{"compound": "Cs2Cu2Cl2IBr", "space_group": "No. 38", "system": "uniaxially strained by +1.5% along [001]", "method": "GGA-PBEsol", "strain energy [meV/atom]": 0.326, "uniaxial stress (tension positive) [GPa]": 0.228}
{"compound": "K2CaH3F", "space_group": "Immm", "system": "+1% biaxial strain in the (001) plane, other dimensions held", "method": "PBEsol+D4", "strain energy [meV/atom]": 0.891, "mean in-plane stress σ_∥ (positive = tensile) [GPa]": 0.744}
{"compound": "MnP-type vanadium(II) sulfide", "system": "-1% isotropic strain within the (001) plane", "method": "CHGNet 0.3.0 (machine-learned potential)", "strain energy [meV/atom]": 1.928, "mean in-plane stress σ_∥ (positive = tensile) [GPa]": -2.379}
{"compound": "rutile tin(IV) oxide", "space_group": "No. 136", "system": "+2% isotropic strain within the (100) plane", "method": "PET-OMAD-S+D3(BJ) (machine-learned potential)", "strain energy [meV/atom]": 7.170, "mean in-plane stress σ_∥ (positive = tensile) [GPa]": 4.889}
{"compound": "GeSi2", "space_group": "No. 74", "system": "(001)-plane biaxial strain: -3%, cell clamped out of plane", "method": "PET-OMAD-S (machine-learned potential)", "strain energy [meV/atom]": 23.09, "mean in-plane stress σ_∥ (positive = tensile) [GPa]": -6.336}
{"compound": "YScAu2Ge2", "space_group": "No. 156", "system": "(0001)-plane biaxial strain: +1.6%, cell clamped out of plane", "method": "HSE06 hybrid DFT", "strain energy [meV/atom]": 8.987, "mean in-plane stress σ_∥ (positive = tensile) [GPa]": 4.388}
{"compound": "Ba3Ti2O7", "space_group": "Fmm2", "system": "-2.25% uniaxial strain along [010]", "method": "SevenNet-0 (machine-learned potential)", "strain energy [meV/atom]": 2.812, "uniaxial stress (tension positive) [GPa]": -2.675}
{"compound": "Fe5Ni", "space_group": "No. 123", "system": "uniaxially strained by +1.5% along [001]", "method": "PET-OMat-S (machine-learned potential)", "remark": "not the ground state", "strain energy [meV/atom]": 1.418, "uniaxial stress (tension positive) [GPa]": 2.814}
{"compound": "MgCN2", "space_group": "R-3m", "system": "+1.5% shear strain between [11-20] and [1-100]", "method": "BEEF-vdW", "strain energy [meV/atom]": 0.416, "σ_shear [GPa]": 0.758}
{"compound": "AlCu", "space_group": "No. 191", "system": "+2.4% [1-100] uniaxial strain, lateral dimensions fixed", "method": "EAM (force field)", "strain energy [meV/atom]": 4.516, "uniaxial stress (tension positive) [GPa]": 3.927}
{"compound": "Al4PAs2Sb", "space_group": "No. 160", "system": "uniaxially strained by +2% along [0001]", "method": "GFN1-xTB (tight binding)", "strain energy [meV/atom]": 2.795, "uniaxial stress (tension positive) [GPa]": 2.030}
{"compound": "SiSSe", "space_group": "No. 12", "system": "-3% isotropic strain within the (001) plane", "method": "rVV10", "strain energy [meV/atom]": 11.33, "mean in-plane stress σ_∥ (positive = tensile) [GPa]": -2.444}
{"compound": "SnGe2Si5", "space_group": "No. 111", "system": "uniaxially strained by +1% along [001]", "method": "GFN1-xTB (tight binding)", "strain energy [meV/atom]": 0.532, "uniaxial stress (tension positive) [GPa]": 0.717}
{"compound": "2H-stannic sulfide", "system": "uniaxially strained by +1.6% along [11-20]", "method": "vdW-DF2", "strain energy [meV/atom]": 1.575, "uniaxial stress (tension positive) [GPa]": 1.242}
{"compound": "2H graphite (carbon)", "system": "under +2.4% shear between [11-20] and [0001]", "method": "GFN1-xTB (tight binding)", "strain energy [meV/atom]": 0.016, "σ_shear [GPa]": 0.026}
{"compound": "Si2SnGe", "space_group": "Cc", "system": "-2% uniaxial strain along [001]", "method": "GGA-PBEsol", "strain energy [meV/atom]": 3.580, "uniaxial stress (tension positive) [GPa]": -2.404}
{"compound": "cesium hexabromotungstate(V) (CsWBr6)", "space_group": "No. 166", "system": "+3% isotropic strain within the (0001) plane", "method": "SevenNet-l3i5 (machine-learned potential)", "strain energy [meV/atom]": 1.446, "mean in-plane stress σ_∥ (positive = tensile) [GPa]": 0.174}
{"compound": "zinc monoselenide (ZnSe)", "space_group": "No. 160", "system": "+1% isotropic strain within the (0001) plane", "method": "GGA-PBEsol", "strain energy [meV/atom]": 1.798, "mean in-plane stress σ_∥ (positive = tensile) [GPa]": 1.272}
{"compound": "BeZnSTe", "space_group": "R3m", "system": "-0.8% uniaxial strain along [0001]", "method": "PET-OMAD-S (machine-learned potential)", "strain energy [meV/atom]": 0.494, "uniaxial stress (tension positive) [GPa]": -0.949}
{"compound": "tungstia (WO3)", "space_group": "No. 113", "system": "+1.5% isotropic strain within the (001) plane", "method": "GGA-PBEsol", "strain energy [meV/atom]": 2.976, "mean in-plane stress σ_∥ (positive = tensile) [GPa]": 1.955}
{"compound": "ZrGeO4", "space_group": "I41/amd", "system": "+1% biaxial strain in the (001) plane, other dimensions held", "method": "optB88-vdW", "strain energy [meV/atom]": 2.991, "mean in-plane stress σ_∥ (positive = tensile) [GPa]": 3.809}
{"compound": "RuIn3", "space_group": "P42/mnm", "system": "-1.2% biaxial strain in the (110) plane", "method": "r2SCAN meta-GGA", "strain energy [meV/atom]": 3.695, "mean in-plane stress σ_∥ (positive = tensile) [GPa]": -2.230}
{"compound": "ZrSnO4", "space_group": "I-4m2", "system": "+0.8% biaxial strain in the (001) plane", "method": "r2SCAN meta-GGA", "strain energy [meV/atom]": 1.306, "mean in-plane stress σ_∥ (positive = tensile) [GPa]": 2.031}
{"compound": "Nb3Te2", "space_group": "No. 139", "system": "(001)-plane biaxial strain: +2%, cell clamped out of plane", "method": "r2SCAN+D3(BJ)", "remark": "doubtful", "strain energy [meV/atom]": 15.33}
{"compound": "InAsS", "space_group": "No. 11", "system": "uniaxially strained by +0.8% along [100]", "method": "BEEF-vdW", "strain energy [meV/atom]": 0.043, "uniaxial stress (tension positive) [GPa]": 0.101}
{"compound": "BaIrGe", "space_group": "No. 129", "system": "-3% isotropic strain within the (001) plane", "method": "SevenNet-0 (machine-learned potential)", "strain energy [meV/atom]": 9.975, "mean in-plane stress σ_∥ (positive = tensile) [GPa]": -2.116}
{"compound": "ScAl4N5", "space_group": "No. 119", "system": "uniaxially strained by -0.75% along [100]", "method": "GGA-PBEsol", "strain energy [meV/atom]": 0.554, "uniaxial stress (tension positive) [GPa]": -2.034}
{"compound": "zirconium disulphide (ZrS2)", "space_group": "No. 166", "system": "-1% isotropic strain within the (0001) plane", "method": "MACE-MPA-0+D3(BJ) (machine-learned potential)", "strain energy [meV/atom]": 2.471, "mean in-plane stress σ_∥ (positive = tensile) [GPa]": -1.801}
{"compound": "KAlSbH", "space_group": "No. 160", "system": "-2% isotropic strain within the (0001) plane", "method": "GGA-PBEsol", "strain energy [meV/atom]": 5.743, "mean in-plane stress σ_∥ (positive = tensile) [GPa]": -1.806}
{"compound": "γ-caesium lead triiodide", "system": "uniaxially strained by -1.6% along [100]", "method": "r2SCAN+rVV10", "strain energy [meV/atom]": 0.456, "uniaxial stress (tension positive) [GPa]": -0.208}
{"compound": "MgS2", "space_group": "No. 205", "system": "+2% isotropic strain within the (001) plane", "method": "vdW-DF3-opt2", "strain energy [meV/atom]": 6.029, "mean in-plane stress σ_∥ (positive = tensile) [GPa]": 2.461}
{"compound": "KNaTiF6", "space_group": "No. 149", "system": "+3% isotropic strain within the (10-10) plane", "method": "DFT-LDA", "strain energy [meV/atom]": 2.949, "mean in-plane stress σ_∥ (positive = tensile) [GPa]": 1.041}